Formula, Symmetry, Functional, Result
Rb3K4NaBr8, "R-3m, rhombohedral", r2SCAN+rVV10, splitting of the top two valence bands 0.00 eV
Ba3ZnSn3, "C2/m, monoclinic", DFT (r2SCAN), modulus of rigidity 20.1 GPa; E-modulus 49.9 GPa; Poisson's ratio ν 0.24; volumetric mass density 5.61 g cm⁻³; incompressibility K 32.4 GPa; universal anisotropy 0.39